cubic ScNiSn(110) surface (F-43m, No. 216), 10.8 Å film
functional: r²SCAN+rVV10
work function: 3.97 eV